Computed values

AgZnTe2 [I-42d], +3% uniaxial strain along [110]; r²SCAN; average lateral strain: -1.198 %